Computed values

Within Boltzmann equation in r2SCAN+U, tetragonal B1 Cu1 O2 (I-42d) (temperature: 300) is found to have a r2SCAN+U direction-averaged lattice thermal conductivity κL at 300 K of 10.0 W/m-K, a smallest principal value of the lattice thermal conductivity tensor at 300 K from the Boltzmann transport equation with r²SCAN+U of 9.79 W/m-K, a lattice thermal conductivity anisotropy κ_max/κ_min at 300 K (r2SCAN+U, BTE) of 1.05, a mean fractional linewidth ⟨Γ/ω⟩ at T = 300 K from the r2SCAN+U phonon Boltzmann equation of 2.65 % and a κC/(κP + κC) at T = 300 K (r2SCAN+U phonon BTE) of 5.22 %.

Within Boltzmann equation in r2SCAN+U, hexagonal delafossite YCuO2 (temperature: 300) is found to have a r2SCAN+U direction-averaged lattice thermal conductivity κL at 300 K of 23.8 W/m-K, a smallest principal value of the lattice thermal conductivity tensor at 300 K from the Boltzmann transport equation with r²SCAN+U of 20.95 W/m-K, a lattice thermal conductivity anisotropy κ_max/κ_min at 300 K (r2SCAN+U, BTE) of 1.42, a mean fractional linewidth ⟨Γ/ω⟩ at T = 300 K from the r2SCAN+U phonon Boltzmann equation of 1.55 % and a κC/(κP + κC) at T = 300 K (r2SCAN+U phonon BTE) of 0.62 %.